DFT results

Within r2SCAN meta-GGA, Ca<sub>3</sub>ZrNb<sub>2</sub>N<sub>6</sub> (space group C2/m) is found to have a quadrupole coupling size (Nb) of 10.2 MHz and a highest NQR line (Nb) of 1.70 MHz.
Within HSE06 hybrid DFT, CsMgSbTe<sub>3</sub> (space group Cmc2<sub>1</sub>) is found to have a computed least direct gap of 1.14 eV, a computed band gap with spin-orbit coupling of 0.90 eV and a computed least direct gap with spin-orbit coupling of 1.06 eV.